Task: estimate the PBEsol result for InGaOSe2 [#9].
Answer: mean distance between the oxygen site and the 2 closest atoms 1.894 Å